Computed values

The (001) facet of monoclinic Ag1 Ga1 O1 S1 (P21/c) (5.8 Å thin film) was studied in PBEsol, where its E_vac − E_CBM equals 4.16 eV.
Within r2SCAN+rVV10, the (100) surface of LuSeO3F (P21/m) (8.5 Å film) is found to have an E_vac − E_CBM of 3.21 eV.
Within r²SCAN, the (010) facet of monoclinic Te3 Ti1 Zr1 (P21/m) (5.7 Å thin film) is found to have an E_vac − E_CBM of 4.69 eV.
Within HISS, the (100) facet of tetragonal Pb3 S4 Se1 Sn2 (I4mm) (8.3 Å thin film) is found to have an E_vac − E_CBM of 3.30 eV.
A two-dimensional crystal of ordered HfSe1.2Te0.8 was studied in HSE06, where its E_vac − E_CBM equals 4.70 eV.
Within PBEsol, the (100) facet of tetragonal ordered In0.2Al0.8P (I-4) (13.1 Å thin film) (remark: doubtful: the cell isn't fully relaxed) is found to have an E_vac − E_CBM of 4.46 eV.
The (100) facet of orthorhombic ordered Mg0.5Zn0.5O (Pmmn) (6.0 Å thin film) was studied in LDA, where its E_vac − E_CBM equals 3.85 eV.
A V_Cl (q = 0) center in a sheet of As1 Cl1 Se1 (36-atom host supercell) was studied in WC (remark: doubtful), where its E_vac − E_CBM equals 4.93 eV.
Within PBE0@PBE, the (11-20) facet of anti-CdCl2-type caesium oxide (8.3 Å thin film) is found to have an E_vac − E_CBM of 0.86 eV. In experiments on Cs2O (R-3m), the electron affinity is 0.6 eV (n-type).
The (111) facet of vacancy-ordered double perovskite cesium hafnium bromide (6.2 Å thin film) was studied in r²SCAN, where its E_vac − E_CBM equals 2.74 eV.
The (001) surface of pyrite-type FeTe2 (Pa-3) (9.3 Å film) was studied in r²SCAN, where its E_vac − E_CBM equals 4.27 eV.
A two-dimensional crystal of monoclinic Ga1 Rh1 Se3 (P21/m) (thickness 1 layer) was studied in r2SCAN+D3(BJ), where its E_vac − E_CBM equals 4.71 eV.